First-principles data

crystal; symmetry; case; method; remark; result
Hf0.5Zr0.5O2 in the polar orthorhombic Pca2_1 structure with La replacing 6.25% and Ti replacing 3.12% of the cations, charge-balanced by vacancies on 1.56% of the O sites; -; cell and ions relaxed to zero stress, single Zr15Hf14La2TiO63 SQS cell; LDA; -; "mean static permittivity (at fixed strain) 24.9; static permittivity along the long axis a (at fixed strain) 21.8; static permittivity along b (at fixed strain) 26.4; static permittivity along the polar axis c (at fixed strain) 26.7"
ordered Hf0.5Zr0.5O2; #7; Ga_Hf center, polar orthorhombic phase, Hf and Zr in alternate (001) planes, charge 0, spin 1/2, about C1 symmetry, nucleus: Hf with 7 O at 2.02 to 2.36 Å, 2.36 Å from the atom with the most spin; HSE06; a lower, rearranged state exists; "net spin on the atom (in its Voronoi cell) -0.010 electrons; net p spin on the atom (in its PAW sphere) -0.001 electrons; net d spin on the atom (in its PAW sphere) -0.009 electrons"
rutile TiO2 with 1 Ca_Ti and 2 H_i per 8-f.u. cell; -; stress-free Cm structure, most stable atomic arrangement found; HSE06 on r²SCAN+rVV10 geometries; not checked against measurements; calculated band gap 3.89 eV
wurtzite GaN co-doped with Mg (8.33% of cation sites) and Hf (8.33% of cation sites); -; film orientation (0001), -2% biaxial strain, single quasi-random Ga40Mg4Hf4N48 supercell, mono-domain; r²SCAN+rVV10; -; "clamped-ion piezoelectric constant e33 -0.92 C/m²; internal-strain part of the piezoelectric constant e33 1.80 C/m²; clamped-ion elastic constant C33 455 GPa"
dissociation of adsorbed CH2CH(CH2)O into adsorbed CH2CHCH2 and O on Mo(110); -; -; optB88-vdW//rev-vdW-DF2; the same calculation in rev-vdW-DF2 missed its lab check; activation barrier from the adsorbed reactant 0.08 eV
loss of a neutral Zr atom on electron ionization of gaseous Zr(NH2) to leave NH2⁺ and 2 free electrons; -; -; r²SCAN-D4//ωB97X-D3(BJ); "not checked against measurements; a ground state's spin is unsure; an atom's spin-orbit lowering may be too small"; thermochemical threshold energy at 0 K 15.03 eV
bare (0001) face of cobalt; -; "reaction MoCl5 → MoCl5* (between the inhibitors) at a full inhibitor layer of acetic acid (bound by AcOH → C2H3O2* + ½ H2; 6.8 per nm²), less one molecule per cell,, 1.47 nm² periodic slab model"; rev-vdW-DF2//r²SCAN+rVV10; "not checked against measurements; the adsorbed precursor is ionized, so this holds only at about one per cell; the inhibitors move aside, over an unknown barrier; the top may be a constrained point on the way into the layer"; activation barrier (from the adsorbed state) 0.21 eV
beta-silicon nitride; -; B_Si–H_i pair, total magnetic moment 1 μB for q = -1 and 0 μB for q = -2, metastable configuration at q = -2; HSE06 + one-dimensional multiphonon theory; "one charge is never the lowest (negative U); it has rearranged away from the named sites; the pair isn't bound at some charges; one vibration describes it poorly; depends on where the coupling is taken; such values missed their lab check badly, and real capture can be far faster"; "direct multiphonon capture cross-section at 300 K (electron capture at charge -1) 4.6e-20 cm²; direct multiphonon capture cross-section at 150 K (electron capture at charge -1) 5.7e-21 cm²; direct multiphonon capture cross-section at 450 K (electron capture at charge -1) 1.5e-19 cm²; direct multiphonon capture coefficient at 300 K (electron capture at charge -1) 6.4e-13 cm³/s; activation energy of the capture cross-section near 300 K (electron capture at charge -1) 0.07 eV"
amorphous SiO2 with 4.1 OH per nm²; -; "WCl5 adsorbed on a full inhibitor layer of acetic acid (bound by AcOH + OH* → C2H3O2* + H2O; 3.4 per nm²), less one molecule per cell,, 1.45 nm² cell"; r²SCAN+rVV10; "one patch of a glass that a learned potential made; the slab has a lower form"; "shortest distance from the molecule's W to an inhibitor's O 2.12 Å; height of the precursor's W above the undisturbed layer's top heavy atom 0.5 Å; net Bader charge of the adsorbed molecule -0.10 e"
bare W(110); -; "reaction MoOCl4 → MoOCl3* + Cl* at a full inhibitor layer of ethanol (bound by EtOH → C2H5O* + ½ H2; 6.7 per nm²), 1.48 nm² cell, gas at 10 Pa"; transition-state theory on rev-vdW-DF2//r²SCAN+rVV10; "not checked against measurements; each molecule is taken to wait as the bound ion; from a constrained structure, not a true saddle; the adsorbed precursor is ionized, so this holds only at about one per cell; the top may be a constrained point on the way into the layer; with estimated vibrations"; log10 of the rate constant of the reaction from the adsorbed state in s⁻¹ (400 °C) -3.4
wurtzite GaN with In on 8.33% of the cation sites; -; (0001) film at -1% biaxial strain, one quasi-random Ga44In4N48 cell; r²SCAN+rVV10; not checked against measurements; longitudinal sound speed along c at open circuit 8.03 km/s
elementary step CH3CH(CH3)CH3* → CH3CH(CH2)CH3* + H* at the Al/Rh-terminated (110) surface of RhAl; -; -; harmonic transition-state theory on RPBE//rev-vdW-DF2; the reactant is unbound in this method, so this means little; "log10 of the forward rate constant in s⁻¹ (200 °C) 2.5; log10 of the forward rate constant in s⁻¹ (300 °C) 4.2; log10 of the forward rate constant in s⁻¹ (400 °C) 5.5"